formula	space group	system	functional	remark	result
PbMn13SeS13	R3, rhombohedral	-	HSE	-	ΔHf -1.09 eV/atom
FeTi5Sn2O16	C2/m, monoclinic	-	r2SCAN+U	-	highest magnetic moment on any atom 3.37 μ_B; μ_0M_s 0.00 T; energy by which FM order is favored over the best competing order -2.6 meV per magnetic atom
LiCa2IBr2ClF	P2_1/m, monoclinic	-	r2SCAN+rVV10	-	elastic shear modulus 11 GPa; Young's modulus 29 GPa
Zr7Se12S2	P-3, trigonal	-	r2SCAN+rVV10	-	ΔHf -1.55 eV/atom
ordered K0.125Na0.875CO2(-1 2 1)	P1, triclinic	-	r2SCAN+rVV10	-	surface formation energy 0.36 J m-2
YNiAl(1 0 1)	Pnma, orthorhombic	-	RPBE	on (101), next to Al, Ni and Y	E_ads(dissociated N2, adjacent fragments, RPBE) -1.77 eV
YAl7N8	Cm, monoclinic	-	HSE	-	theoretical energy gap 4.54 eV
Cu3Au-type Pt3Sn(2 2 1)	-	-	GGA-PBEsol	-	workfunction 4.90 eV
KAgSc2V4O14	Pc, monoclinic	-	HSE	-	total magnetic moment per atom 0.00 μB/atom
Li2AgAs(1 1 1)	Cmcm, orthorhombic	-	r2SCAN+rVV10	-	surface formation energy 0.67 J m-2
Sr2Sc5O9	C2/m	(11-1) surface	r²SCAN	-	workfunction 2.97 eV
AgMg19Ge20N40	P1, triclinic	neutral N vacancy defect (VN), N-rich conditions	r²SCAN	-	E_f 0.24 eV